Relaxed structures from a DFT study of Pt at the Σ5 (210)[001] symmetric tilt grain boundary in fcc Rh

They can include metastable forms and reference structures, such as a clean host or a free molecule. Learned potentials proposed many of the starting structures, and made any amorphous part.

A slab (PtRh149, net moment 5 μB), relaxed in r2SCAN with the first 25 atoms held:
150
Lattice="9.5015 -4.2492 0 0 8.4984 0 0 0 37.74" pbc="T T F"
Rh 8.548 -3.457 17.471
Rh 2.847 0.792 17.471
Rh 6.647 0.792 17.471
Rh 0.946 5.041 17.471
Rh 4.747 5.041 17.471
Rh 6.647 -1.758 18.122
Rh 0.947 2.491 18.122
Rh 4.747 2.491 18.122
Rh 8.548 2.491 18.122
Rh 2.847 6.74 18.122
Rh 0.947 0.028 19.313
Rh 4.747 0.028 19.313
Rh 8.548 0.028 19.313
Rh 2.847 4.278 19.313
Rh 6.647 4.278 19.313
Rh 6.647 -1.56 20.485
Rh 0.947 2.688 20.485
Rh 4.747 2.688 20.485
Rh 8.548 2.688 20.485
Rh 2.847 6.938 20.485
Rh 8.548 -3.306 21.118
Rh 2.847 0.943 21.118
Rh 6.647 0.943 21.118
Rh 0.946 5.192 21.118
Rh 4.747 5.192 21.118
Rh 2.855 -0.075 6.506
Rh 6.65 -0.089 6.518
Rh 4.742 4.16 6.518
Rh 8.538 4.175 6.505
Rh 6.656 -2.631 7.258
Rh 0.946 1.579 7.302
Rh 4.735 1.619 7.257
Rh 8.512 1.619 7.285
Rh 2.88 5.868 7.284
Rh 4.748 -0.956 8.026
Rh 8.583 -0.936 8.012
Rh 2.808 3.314 8.013
Rh 6.642 3.294 8.026
Rh 0.944 7.522 8.015
Rh 8.548 -3.462 8.93
Rh 2.844 0.787 8.93
Rh 6.633 0.773 8.928
Rh 0.946 5.026 8.873
Rh 4.757 5.022 8.929
Rh 6.649 -1.755 9.783
Rh 0.945 2.506 9.768
Rh 4.742 2.494 9.782
Rh 8.552 2.486 9.776
Rh 2.839 6.736 9.775
Rh 0.945 -0.071 10.603
Rh 4.745 -0.068 10.604
Rh 8.553 -0.069 10.584
Rh 2.839 4.18 10.585
Rh 6.648 4.182 10.604
Rh 8.55 -2.622 11.461
Rh 2.843 1.628 11.461
Rh 6.639 1.629 11.451
Rh 0.945 5.875 11.464
Rh 4.753 5.878 11.45
Rh 2.85 -0.933 12.312
Rh 6.649 -0.929 12.322
Rh 0.946 3.323 12.318
Rh 4.745 3.321 12.322
Rh 8.543 3.316 12.313
Rh 0.946 0.763 13.128
Rh 4.745 0.761 13.132
Rh 8.542 0.759 13.122
Rh 2.851 5.009 13.122
Rh 6.648 5.01 13.132
Rh 4.746 -1.782 14.017
Rh 8.547 -1.779 14.019
Rh 2.846 2.47 14.019
Rh 6.647 2.467 14.018
Rh 0.946 6.711 13.999
Rh 2.847 -0.082 14.873
Rh 6.648 -0.081 14.873
Rh 0.947 4.166 14.877
Rh 4.747 4.168 14.873
Rh 8.548 4.167 14.873
Rh 6.647 -2.648 15.671
Rh 0.946 1.599 15.671
Rh 4.746 1.602 15.672
Rh 8.548 1.603 15.67
Rh 2.846 5.852 15.67
Rh 4.747 -0.913 16.567
Rh 8.548 -0.911 16.568
Rh 2.847 3.338 16.568
Rh 6.648 3.336 16.567
Rh 0.947 7.582 16.558
Rh 4.747 -0.756 22.038
Rh 8.548 -0.758 22.039
Rh 2.847 3.491 22.039
Rh 6.648 3.493 22.037
Rh 0.947 7.747 22.024
Rh 6.648 -2.474 22.911
Rh 0.946 1.777 22.91
Rh 4.746 1.775 22.912
Rh 8.548 1.773 22.911
Rh 2.846 6.022 22.911
Rh 2.845 0.089 23.714
Rh 6.647 0.089 23.712
Rh 0.947 4.339 23.717
Rh 4.748 4.338 23.713
Rh 8.55 4.338 23.714
Rh 4.747 -1.618 24.594
Rh 8.547 -1.619 24.598
Rh 2.846 2.63 24.598
Rh 6.646 2.632 24.594
Rh 0.946 6.886 24.579
Rh 8.554 0.936 25.449
Rh 2.841 5.185 25.45
Rh 0.947 0.935 25.455
Rh 4.747 0.936 25.46
Rh 6.648 5.185 25.46
Rh 2.84 -0.75 26.264
Rh 6.644 -0.755 26.274
Rh 0.946 3.49 26.277
Rh 4.749 3.494 26.274
Rh 8.553 3.499 26.264
Rh 8.546 -2.447 27.148
Rh 2.847 1.803 27.148
Rh 6.65 1.801 27.132
Rh 4.743 6.05 27.131
Rh 0.946 6.051 27.153
Rh 0.945 0.116 27.995
Rh 4.746 0.108 27.984
Rh 8.537 0.11 27.974
Rh 2.854 4.36 27.974
Rh 6.646 4.357 27.984
Rh 6.649 -1.594 28.827
Rh 0.945 2.649 28.814
Rh 4.744 2.655 28.827
Rh 8.539 2.67 28.804
Rh 2.853 6.919 28.804
Rh 0.944 5.191 29.628
Rh 8.54 -3.329 29.735
Rh 2.851 0.921 29.735
Rh 6.651 0.937 29.715
Rh 4.741 5.186 29.715
Rh 4.731 -0.773 30.499
Rh 8.491 -0.768 30.523
Rh 2.901 3.481 30.523
Rh 6.661 3.476 30.498
Rh 0.945 7.757 30.507
Rh 6.627 -2.476 31.253
Rh 0.946 1.785 31.266
Rh 4.765 1.774 31.253
Rh 8.572 1.788 31.267
Rh 2.821 6.037 31.266
Pt 0.946 4.335 32.075
